First-principles data

| compound | symmetry | case | functional | remark | result |
|---|---|---|---|---|---|
| wurtzite ZnO | P63mc | N on O's site next to interstitial H, net spin 1 μB at charge +3 and 0 μB at charge +2 | r²SCAN | one charge is never the lowest (negative U); the pair isn't bound at some charges; one charge would lose its carrier to a band; such values missed their lab check | effective phonon energy ħΩ in charge state +3, along the +3/+2 configuration coordinate 26 meV; lattice relaxation energy in charge state +2, starting from the relaxed structure of charge state +3 1.08 eV; Huang–Rhys factor for lattice relaxation after the charge-state change +3 → +2, evaluated in charge state +2 33; effective phonon energy ħΩ in charge state +2, along the +3/+2 configuration coordinate 29 meV; emission bandwidth at 0 K for electron capture by a center of charge +3 0.47 eV |
| interstitial H in amorphous In-Ga oxide (In:Ga = 1:1) | - | 180-atom sample no. 8 | r2SCAN + transition-state theory | a learned potential made the glass; the activation energy is too high, to judge by measurements | log D_0 (base 10, D_0 in cm²/s) from the Arrhenius relation D = D_0 exp(-E_a/kT), q = +1, 100 to 400 °C -1.2 |
| reaction Ru(Me-amd)2(CO)2* → Ru(CH3NC(CH3)NCH2)(Me-amd)(CO)2* + H* on Al-terminated RuAl(100) precovered with 1.9 Me-amd per nm² | - | 1.61 nm² cell, Me-amd: N,N'-dimethylacetamidinate | harmonic transition-state theory on r2SCAN+rVV10//rev-vdW-DF2 | the same calculation in rev-vdW-DF2 missed its lab check on clean surfaces' barriers; may be too fast, as any rise to the separated fragments isn't counted | log10 k_fwd (s⁻¹) at 200 °C 0.5; log10 k_fwd (s⁻¹) at 300 °C 2.7; log10 k_fwd (s⁻¹) at 400 °C 4.3 |
| insertion reaction AlF₃ + SiHCl → Al(SiHClF)F₂ in the gas phase | - | - | r2SCAN-D4//ωB97X-D3(BJ) | the same calculation in ωB97M-V missed its lab check on activation energies | enthalpy of activation at 298 K (singlet pathway, from separated reactants) -86.7 kJ/mol |
| 4H-SiC | - | C–Si complex (C_Si–Si_C), 4H polytype, charge 0, on the Si site with 4 C at 1.88 to 1.89 Å and the C site with 4 Si at 1.88 to 1.90 Å, atom: Si with 1 C at 1.85 Å and 3 Si at 2.19 to 2.20 Å, part of the defect | PBEsol ΔSCF on r2SCAN geometries | such values missed their lab check; the frozen core may make Si's shifts 10 to 20% too large | Si 2p core-level shift with respect to the site-averaged pristine bulk value -2.15 eV |
| the reaction CH2CHCHCH* → CH2CHCCH* + H* on Ir(100) | - | - | rev-vdW-DF2 | this method missed its lab check | activation energy from the adsorbed reactant 0.36 eV |
| Rh(acac) + H → Rh + Hacac, all species adsorbed, on Rh(100) | - | Hacac: acetylacetone (enol), acac: acetylacetonate | harmonic transition-state theory on rev-vdW-DF2 | this method missed its lab check on barriers | log10 of the forward rate coefficient in s⁻¹ per surface site at 200 °C, for unit coverages of the reactants 1.0; log10 of the forward rate coefficient in s⁻¹ per surface site at 300 °C, for unit coverages of the reactants 3.2; log10 of the forward rate coefficient in s⁻¹ per surface site at 400 °C, for unit coverages of the reactants 4.7; lg(k_rev/s⁻¹) at 300 °C, site-normalised, unit coverages 5.5 |
| gas-phase protolysis TaH3Cp2 + N2H4 → TaH3(NH2NH)Cp + CpH | - | - | ωB97X-D3(BJ) | - | ΔS‡(298 K, 1 bar) relative to separated reactants on the singlet surface -168.0 J/(mol K); ZPE contribution to ΔH‡ relative to the separated reactants on the singlet surface -8.2 kJ/mol |
| aqueous cleavage of the Si-N bond of Si(OPO(OH)2)(OH)2-NHSiH3 (a cluster model of nitride in phosphoric acid) by OH⁻ with N(CH3)4⁺ | - | 3 further explicit waters, etchant at 1 mol/L, its parts already together, an alternative to the lowest path found, associative path | r2SCAN-D4/SMD//B3LYP-D4 | this method missed its lab check; ωB97M-V's Si-N barriers are far below those from measured etch rates | free energy of activation ΔG_act (25 °C, max. rise from reactants or any prior minimum) 60.4 kJ/mol |
| Cu(C₂H₅) on the Al/Cu-terminated (101) facet of the θ phase of CuAl₂ | - | - | RPBE//rev-vdW-DF2 | the same calculation in rev-vdW-DF2 missed its lab check | formation energy referenced to solid Cu and gas-phase CH₄ and H₂ 1.72 eV |
| slab model of the orthorhombic Pbcn HfO₂ (011) surface (free-standing, 3 cation layers) | - | indexed on a 4.9 × 5.7 × 5.2 Å cell, bare | r2SCAN+rVV10 | the same calculation in HSE06 missed its lab check; it may have no barrier to the lower form; only metastable; the k-mesh can miss a band edge | bulk-referenced IP of the surface with the higher vacuum energy 7.15 eV; ionisation energy I from bulk E_v at the face with lower E_vac 7.01 eV |
| clean InP(110) | - | C atom (in C2H5; bonded to 2 H and C, and to In of the surface) of the adsorbed product of the step ZnEt2 → ZnEt* + Et*, coverage 0.68 per nm² | HSE06 ΔSCF on r2SCAN+rVV10 geometries | not checked against measurements; the product may have lower forms | carbon 1s binding-energy shift relative to gas-phase Zn(C2H5)2 C bonded to 3 H and C -2.28 eV |
| substitutional Y on the Ta site in amorphous Ta₇₅Si₂₅ | - | mean over sites | PBEsol on r2SCAN geometries | not checked against measurements; a learned potential made the glass; only 1 site gave a value; sites were chosen for an easy hop of the host's atom | dopant–vacancy pair binding energy, adjacent Ta vacancy, positive if attractive 0.92 eV; barrier to jump into a neighbouring Ta vacancy 0.35 eV; vacancy-hop activation energy relative to Ta self-diffusion (migration barrier difference minus binding energy) -1.33 eV |
| pristine Cu(100) | - | N atom (bonded to 3 H, and to Cu of the surface) of intact adsorbed NH3, coverage 0.99 per nm² | r2SCAN on r2SCAN+rVV10 geometries | - | atoms-in-molecules (AIM) charge on N in the ground state -1.26 e; net Bader charge of the core-ionized nitrogen atom, core-hole charge included -1.36 e; gain in QTAIM electron population of the adsorbate due to the core hole (exaggerates the charge transfer) 0.52 |
| O₃* → O₂* + O* on Ru(101̄5) with 2.2 trimethylenemethane units per nm² preadsorbed | - | 1.35 nm² cell, tmm: trimethylenemethane | harmonic transition-state theory on optB88-vdW//rev-vdW-DF2 | the same calculation in rev-vdW-DF2 missed its lab check on clean surfaces' barriers; an adsorbed state may be short-lived; it may split as it lands; the layer has a lower arrangement that the search missed; the layer rearranges into a higher form than its reference, and a lower one may exist; the search may have missed a lower arrangement of the layer; the barrier may be far too high, as the top wasn't joined to the reactant; no saddle, as the path falls straight to the products; further bonds break past the saddle | log10 k_fwd (s⁻¹) at 200 °C 4.1; log10 k_fwd (s⁻¹) at 300 °C 5.6; log10 k_fwd (s⁻¹) at 400 °C 6.7 |
| pristine Co(0001) | - | ordered monolayer of the carboxylic acid C12H22O2 (R-COOH → RCOO* + ½ H2, R = undec-10-enyl), 4.76 molecules per nm², 1 per cell | rev-vdW-DF2 | this kind of calculation missed its lab check | film thickness from the topmost atom of the uncoated substrate to the topmost atom of the monolayer, ignoring hydrogen 14.6 Å |
| the second intermediate in the aqueous cleavage of the Ge-Ge bond of GeH(GeH3)(OH)-GeH3 (a cluster model of germanium) by NH2O⁻ | - | 3 further explicit waters, etchant at 1 mol/L, associative path; at this point: with the bond broken and a new group on the center | ωB97M-V/SMD//B3LYP-D4 | - | charge of the central Ge in Knizia's intrinsic atomic orbital scheme 1.02 e; IAO-derived partial atomic charge on the Ge being displaced -0.40 e |
| free-standing Hf₀.₅Zr₀.₅O₂ slab (parent phase: tetragonal P42/nmc, orientation: (101), cation layers: 5) | - | indexed on a 3.6 × 3.6 × 5.2 Å cell, Hf and Zr in alternate planes, with 3 H2O taken up on each face per 45 Å² cell | r2SCAN+rVV10 | not checked against measurements; it may have no barrier to the lower form; only metastable | surface excess stress parallel to the cell edge of length 7.16 Å (positive values indicate tension) 0.14 N/m; absolute value of the shear surface stress τ_xy with x parallel to the 7.16 Å lattice vector 0.61 N/m |
| Si(111), with one Cl on each top Si atom | - | Xe atom (no bond to the surface) of reacted XeF2 (split into Xe (with no bond to the surface) and 2 × F (on Si)), coverage 0.87 per nm² | HSE06 ΔSCF on r2SCAN+rVV10 geometries | its lab check passed, but had no case like this; other products may be lower | Xe 3d5/2 BE (vs. E_vac of the adsorbate-free surface, one-point calibration to experiment) 675.08 eV |
| GaSb | F-43m | recoiling Sb atom, bonded to 4 Ga, 144-atom cell at 0 K, kicked along [0.75 0.4 1], 54° from pointing at a bonded neighbour, on a line that passes 1.4 Å from the Sb atom 4.1 Å ahead, one trajectory after a recoil of 13.1 eV | r2SCAN molecular dynamics | - | PKA kinetic energy at t = 76.83 fs 3.19 eV; PKA kinetic energy at t = 114.31 fs 1.13 eV; PKA kinetic energy at t = 172.57 fs 0.42 eV; PKA kinetic energy at t = 255.07 fs 0.03 eV; PKA kinetic energy at t = 386.69 fs 0.09 eV; PKA kinetic energy at t = 574.19 fs 0.16 eV |
| Mg/W co-doped rocksalt AlN with 25% Mg and 8.33% W on the cation sites | - | stress-free, one quasi-random Al32Mg12W4N48 cell | r2SCAN+rVV10 | the same calculation in HSE06 missed its lab check | calculated bandgap energy (counting any defect levels) 1.2 eV |
| gas-phase silylation Ir(acac)(cod) + SiHCl₃ → Ir(SiCl₃)(cod) + Hacac | - | Hacac: acetylacetone (enol), acac: acetylacetonate, cod: 1,5-cyclooctadiene | ωB97M-V//ωB97X-D3(BJ) | not checked against measurements | relative enthalpy ΔH of the singlet TS in step 2 of 2 at 298 K (separated reactants as zero) 31.9 kJ/mol |
| the aqueous cleavage of the Si-Br bond of Si(SiH3)3-Br (a cluster model of silicon after a halogen's etch) by OH⁻ | - | 1 further explicit water, etchant at 1 mol/L, direct path with no adduct | DLPNO-CCSD(T)/CBS//B3LYP-D4 plus ωB97M-V/SMD solvation | this method missed its lab check; no saddle was found, so a constrained structure stands in for it; in ωB97M-V/SMD it lies below a neighboring minimum, so is no barrier from that side; with so few waters the separated reactants lie too high, so the etchant seems too reactive | free-energy barrier from the separated reactants for Si–O bond formation and Si–Br bond cleavage with hydrogen transfer at 25 °C 31.6 kJ/mol |
| hydroxyl-terminated α-Al₂O₃(0001) (15.3 μ-OH/nm²) | - | band of the bend of OH bonded to two Al (mixed with the bend of OH bonded to two Al and Zn; the 4th highest in wavenumber of 4 such; one mode per cell) at the reacting site after the step O-SiMe3* + ZnEt2 → O-ZnEt* + SiMe3Et (earlier: SiMe3(NMe2) binds at O-H and loses NMe2 as HNMe2), 1.4 nm² cell | rev-vdW-DF2 | such values missed their lab check in r2SCAN+rVV10; the product may have lower forms; less sure, as it couples to atoms that were held | harmonic vibrational wavenumber ν̃ 648 cm⁻¹ |